HfO2(001) (monoclinic, fluorinated, bridging F: 7.6 nm⁻²), O atom (bonded to H and C, and to Hf of the surface; donating an H bond to O) of intact adsorbed iPrOH, adsorbed at a surface density of 0.95 × 10¹⁴ per cm² / r2SCAN ΔSCF on r2SCAN+rVV10 geometries (remark: its lab check passed, but had no case like this; one of several forms of this termination; the surface is metastable, as it has a lower form) / BE(O 1s) relative to E_vac of the surface prior to adsorption (single-line experimental calibration) 538.87 eV / oxygen 1s core-electron binding energy shift (ΔCEBE) from the same level in the substrate 2.43 eV / ΔBE_initial(O 1s) vs. substrate peak 1.11 eV / final-state term of ΔE_B(O 1s) relative to the substrate peak 1.32 eV
single adsorbed boron atom on the uncovered (100) facet of c-TaN in its distorted geometry / r2SCAN+rVV10 (remark: this method missed its lab check on barriers; the adatom is metastable, as it's lower once it enters or rearranges the surface; it may sink or react before it hops; the slab's magnetism may be an artefact; a soft, vacancy-free slab, unlike the real crystal) / E_d (hopping, easiest direction) 2.077 eV / hopping barrier in the direction with the second-lowest diffusion barrier 2.215 eV
zinc-blende GaAs (F-43m), Bi on Ga's site, net spin 1 μB at charge +1 and 0 μB at charge 0 / DFT-HSE06 (remark: such values missed their lab check) / emission FWHM at 0 K for electron capture in charge state +1 0.11 eV / 0 K emission peak width (FWHM) for capture of a VBM hole by the 0 charge state 0.11 eV
thermal ALD of TiN on N/Ti-terminated TiN(100) from Ti(CH3)2Cp2, then NH3, doses: 10 Pa for 2 s then 100 Pa for 10 s, with 5 s purges / a mean-field microkinetic model on RPBE//rev-vdW-DF2 (worse than guessing on published processes) (remark: this model missed its lab check; the model lacks some of a nitride's states, so a lack of growth may be false; the model has no sink for the precursor's carbon, so any that stays limits growth; no growth of TiN; that may be false, as this functional puts deposition too far uphill) / net N atom uptake per ALD cycle at 400 °C 0.00 atoms/nm² / net Ti atom uptake per ALD cycle at 400 °C 0.00 atoms/nm²
a 5-atom Pd cluster on monolayer 1T-SnS2, lowest form found, unreacted with the surface / r2SCAN+rVV10 (remark: this method missed its lab check; rests on an intact structure that is metastable against reacting with the surface; the flat form isn't level) / energy gain per atom on clustering of isolated adatoms (positive if clustering is favorable) -0.24 eV / E_detach (one atom to an isolated adatom) -0.12 eV / per-atom atomisation energy of the adsorbed cluster into gas-phase atoms, leaving the clean slab 3.35 eV / energy to split into supported clusters of 3 and 2 atoms 0.33 eV
diffusion of the pair of substitutional C and a vacancy on Si sites along the coincidence interface of tetragonal MoSi2(110) with Ta-terminated WC-type TaN(0001), periodic interface cell with 4:9 surface cells, 0.1° between the lattices, TaN strain 2.8% × 2.5% / RPBE (remark: the same calculation in r2SCAN missed its lab check; an idealized interface; may be too low, as the bulk's cell is small) / migration barrier in the easiest direction minus the bulk's, plus the segregation energy -2.07 eV
α-cristobalite SiO2(101) with 4.9 single silanols per nm², reaction Sn-O-H* + GaMe3 → Sn-O-GaMe2* + CH4 (next cycle's ligand exchange; following O-H* + SnCl4 → O-SnCl3* + HCl and then O-SnCl3* + H2O → O-SnCl2(OH)* + HCl and then O-SnCl2(OH)* + H2O → O-SnCl(OH)2* + HCl and then O-SnCl(OH)2* + H2O → O-Sn(OH)3* + HCl; the grafted Sn is bonded to one O and one OH of the surface), 1.63 nm² cell / r2SCAN+rVV10 (remark: the starting surface has a lower form) / TS bond length of the new H-C bond 1.36 angstrom / TS bond length of the new Ga-O bond 3.12 angstrom / TS bond length of the scissile O-H bond 1.29 angstrom / TS bond length of the scissile Ga-C bond 2.19 angstrom / imaginary wavenumber of the transition state (lower limit) 1082 cm⁻¹
manganese at the coincidence-lattice interface of rhodium (111) with the nitrogen-terminated (0001) face of WC-type TaN, 1.00 nm² of interface per solute atom, surface cell ratio 16:13, relative rotation 13.9°, residual TaN strain 1.5% / 1.5% / RPBE (remark: the same calculation in r2SCAN missed its lab check; an idealized interface, with no sites tried inside the TaN; the fracture surfaces are metastable) / free-surface minus interface segregation energy per solute atom (Rice-Wang, negative = embrittling), with the solute on the Rh fracture surface 0.46 eV
aluminum nitride (AlN), substitutional sodium on the aluminum site (Na_Al), spin magnetic moments of 3 and 2 μB in charge states +1 and 0, respectively / HISS (remark: the spin is unsure; such values missed their lab check) / vertical emission energy for radiative capture of an electron by the defect in charge state +1 4.40 eV / vertical optical transition energy for electron ionization at q = 0 6.11 eV / vertical photoluminescence energy for hole capture at charge 0 0.50 eV / E_abs for hole photoemission to the valence band from q = +1 (vertical) 2.21 eV
short-circuited Fe(001)/PbTiO3(001)/Fe(001) capacitor with a tetragonal P4mm film, 17 cation layers, TiO2-terminated, bcc Fe strained to match the film, abrupt interfaces, single domain / LDA on r2SCAN+rVV10 geometries (remark: the same calculation in HSE06 missed its lab check; carriers spilled into the film in r2SCAN+rVV10, so barriers and fields reflect a pinned band edge, not the interface; electrons in the film probably pin an interface's barrier) / φ_Bn at the interface where P points from the electrode into the film 0.19 eV / n-type Schottky barrier with polarisation pointing towards the interface -0.31 eV / depth of the valence-band maximum below the electrode Fermi level (P away from the interface) 1.41 eV / hole SBH at the interface on the head side of the polarization vector 1.92 eV
amorphous In-Ga-Zn-O (In:Ga:Zn = 3:2:1), O atom (bonded to 2 In and 2 Ga at 1.87 to 2.59 Å), quenched sample no. 6, free of defects / r2SCAN with semicore states (remark: such values missed their lab check; a learned potential made the glass) / ¹⁷O quadrupolar coupling constant C_Q 3.42 MHz
the third transition state in the aqueous cleavage of the Ge-O bond of GeF3-OSi(OH)3 (a cluster model of a silicate of Ge) by HF with H3O⁺, 3 further explicit waters, etchant at 1 mol/L, its parts already together, associative path; at this point: H transfer / B3LYP-D4/C-PCM / germanium–oxygen separation along the bond to the leaving group 1.948 angstrom / absolute value of the imaginary frequency 384 cm⁻¹